Computed values

| Compound | Space group | Case | Theory | Result |
|---|---|---|---|---|
| carborundum | P3m1, trigonal | Zn replacing Si (Zn$_{\mathrm{Si}}$) (site 4 of 5), substituted fraction x = 1/20 | DFT (r2SCAN) | lattice constant a 3.082 Å; c 12.70 Å; average nearest-neighbor distance at the 4-coordinate dopant site 2.044 Å; change in average atomic volume 1.089 % |
| NbIr$_{2}$Cu | I4/mmm, tetragonal | - | DFT (PBEsol) | lattice constant a 3.939 Å; c 7.338 Å |
| La$_{2}$Fe$_{2}$Al$_{2}$C | C2/m, monoclinic | - | DFT (r2SCAN) | lattice constant a 11.33 Å; b 4.174 Å; c 7.455 Å; density 5.669 g/cm3; avg. NN distance r$_{NN}$ 2.228 Å; angle between the a and c axes of the conventional cell 130.8 ° |
| Al$_{8}$PAs$_{5}$Sb$_{2}$ | Cm, monoclinic | Zn replacing Al (Zn$_{\mathrm{Al}}$) (site 3 of 8), substituted fraction x = 1/24 | DFT (r2SCAN) | lattice constant a 7.040 Å; b 4.070 Å; c 26.98 Å; average nearest-neighbor distance at the 4-coordinate dopant site 2.475 Å; change in average atomic volume -0.195 % |